Simulation summary

ordered Hf<sub>0.5</sub>Zr<sub>0.5</sub>N (P4/mmm, #123) | GGA-PBE | density of states N(E) averaged over approximately E<sub>F</sub> ± 0.2 eV 0.320 states/eV per atom | mean Fermi speed 9.806 10⁵ m/s | arithmetic mean of the Voigt and Reuss shear moduli 153.4 GPa | E<sub>Hill</sub> 384.6 GPa | C<sub>11</sub> 456.5 GPa | C<sub>12</sub> 206.5 GPa
AlPNAs (P-6m2, #187) | PBE+D3(BJ) | density of states N(E) averaged over approximately E<sub>F</sub> ± 0.2 eV 0.647 states/eV per atom | mean Fermi speed 3.959 10⁵ m/s
AuCd (P-6m2) | PBEsol+SOC | density of states N(E) averaged over approximately E<sub>F</sub> ± 0.2 eV 0.330 states/eV per atom
NbPt2Se6 (C2/m), on the lattice of NbPt2S6 | vdW-DF-cx | density of states N(E) averaged over approximately E<sub>F</sub> ± 0.2 eV 0.453 states/eV per atom